Computed values

We ran DFT (r2SCAN) on Y2Ta4Al3N3 in C2/c, #15 and found that its V_zz at the Y nucleus is 3.06 ×10²¹ V/m² and its Y-site field-gradient asymmetry parameter is 0.46. When YFe2AsN in Cmcm, #63 is calculated with DFT (r2SCAN), the V_zz at the Y nucleus is 5.20 ×10²¹ V/m², the Y-site field-gradient asymmetry parameter is 0.29, the V_zz at the Fe nucleus is -1.21 ×10²¹ V/m², the Fe-site field-gradient asymmetry parameter is 0.38, the V_zz at the As nucleus is 0.14 ×10²¹ V/m² and the As-site field-gradient asymmetry parameter is 0.15. We ran r2SCAN+rVV10 on C2H2K2N8O5 in Pnna and found that its V_zz at the C nucleus is 1.68 ×10²¹ V/m², its C-site field-gradient asymmetry parameter is 0.03, its V_zz at the H nucleus is 3.69 ×10²¹ V/m², its H-site field-gradient asymmetry parameter is 0.11, its magnitude of the H quadrupole coupling constant is 0.255 MHz and its max. NQR freq. (H) is 0.198 MHz. We ran DFT (r2SCAN) on Na2Li2TcO4 in C2/m and found that its V_zz at the Na nucleus is 1.94 ×10²¹ V/m², its Na-site field-gradient asymmetry parameter is 0.35, its magnitude of the Na quadrupole coupling constant is 4.89 MHz, its max. NQR freq. (Na) is 2.49 MHz, its V_zz at the Li nucleus is 0.122 ×10²¹ V/m² and its Li-site field-gradient asymmetry parameter is 0.24. When TlMn2Br6 in P-31m, #162 is calculated with r2SCAN+U+rVV10, the V_zz at the Mn nucleus is 0.84 ×10²¹ V/m², the Mn-site field-gradient asymmetry parameter is 0.00, the magnitude of the Mn quadrupole coupling constant is 6.67 MHz and the max. NQR freq. (Mn) is 2.00 MHz. When SrSnN2 in I-42d is calculated with DFT (r2SCAN), the V_zz at the Sr nucleus is 10.6 ×10²¹ V/m², the Sr-site field-gradient asymmetry parameter is 0.00, the magnitude of the Sr quadrupole coupling constant is 78.1 MHz, the max. NQR freq. (Sr) is 13.0 MHz, the V_zz at the Sn nucleus is 8.43 ×10²¹ V/m² and the Sn-site field-gradient asymmetry parameter is 0.00. We ran r2SCAN+rVV10 on Cs2TlCd2Cl7 in I4/mmm, #139 and found that its V_zz at the Cs nucleus is -1.61 ×10²¹ V/m², its Cs-site field-gradient asymmetry parameter is 0.00, its magnitude of the Cs quadrupole coupling constant is 0.134 MHz, its max. NQR freq. (Cs) is 0.029 MHz, its V_zz at the Tl nucleus is 0.22 ×10²¹ V/m² and its Tl-site field-gradient asymmetry parameter is 0.00. When HfSnS2 in R-3m, #166 is calculated with DFT (r2SCAN), the V_zz at the Hf nucleus is -8.46 ×10²¹ V/m², the Hf-site field-gradient asymmetry parameter is 0.00, the magnitude of the Hf quadrupole coupling constant is 689 MHz, the max. NQR freq. (Hf) is 148 MHz, the V_zz at the Sn nucleus is 19.3 ×10²¹ V/m² and the Sn-site field-gradient asymmetry parameter is 0.00. When ZrCoNi4 in F-43m, #216 is calculated with DFT (r2SCAN), the V_zz at the Zr nucleus is 0.00 ×10²¹ V/m², the V_zz at the Co nucleus is 0.00 ×10²¹ V/m², the V_zz at the Ni nucleus is -1.13 ×10²¹ V/m², the Ni-site field-gradient asymmetry parameter is 0.00, the magnitude of the Ni quadrupole coupling constant is 4.44 MHz and the max. NQR freq. (Ni) is 2.22 MHz. We ran DFT (r2SCAN) on Ta3Nb2Pt in P4/mmm, #123 and found that its V_zz at the Nb nucleus is 4.27 ×10²¹ V/m², its Nb-site field-gradient asymmetry parameter is 0.00, its magnitude of the Nb quadrupole coupling constant is 33.0 MHz and its max. NQR freq. (Nb) is 5.50 MHz. When FrNpBr6 in R-3m, #166 is calculated with r2SCAN+U, the V_zz at the Fr nucleus is -3.10 ×10²¹ V/m², the Fr-site field-gradient asymmetry parameter is 0.44, the V_zz at the Br nucleus is 16.3 ×10²¹ V/m², the Br-site field-gradient asymmetry parameter is 0.26, the magnitude of the Br quadrupole coupling constant is 122 MHz and the max. NQR freq. (Br) is 61.6 MHz. When TlAuCl4 in C2/c, #15 is calculated with r2SCAN+rVV10, the V_zz at the Tl nucleus is 3.56 ×10²¹ V/m² and the Tl-site field-gradient asymmetry parameter is 0.39. When Sr3S2I2 in C2/m is calculated with r2SCAN+rVV10, the V_zz at the S nucleus is -0.51 ×10²¹ V/m², the S-site field-gradient asymmetry parameter is 0.25, the magnitude of the S quadrupole coupling constant is 0.857 MHz, the max. NQR freq. (S) is 0.433 MHz, the V_zz at the I nucleus is 8.19 ×10²¹ V/m² and the I-site field-gradient asymmetry parameter is 0.97. When C16H14CdN2O6 in C2/c is calculated with r2SCAN+rVV10, the V_zz at the N nucleus is -7.34 ×10²¹ V/m², the N-site field-gradient asymmetry parameter is 0.10, the magnitude of the N quadrupole coupling constant is 3.63 MHz, the max. NQR freq. (N) is 2.81 MHz, the V_zz at the Cd nucleus is 5.01 ×10²¹ V/m² and the Cd-site field-gradient asymmetry parameter is 0.15. We ran DFT (r2SCAN) on Y4PdAg2Al in R-3m, #166 and found that its V_zz at the Pd nucleus is 0.94 ×10²¹ V/m², its Pd-site field-gradient asymmetry parameter is 0.00, its magnitude of the Pd quadrupole coupling constant is 15.0 MHz, its max. NQR freq. (Pd) is 4.50 MHz, its V_zz at the Ag nucleus is 0.05 ×10²¹ V/m² and its Ag-site field-gradient asymmetry parameter is 0.00. We ran DFT (r2SCAN) on Ba2SrOsO6 in I4/m, #87 and found that its V_zz at the Ba nucleus is -5.91 ×10²¹ V/m², its Ba-site field-gradient asymmetry parameter is 0.00, its magnitude of the Ba quadrupole coupling constant is 33.7 MHz, its max. NQR freq. (Ba) is 16.9 MHz, its V_zz at the Sr nucleus is -0.85 ×10²¹ V/m² and its Sr-site field-gradient asymmetry parameter is 0.00.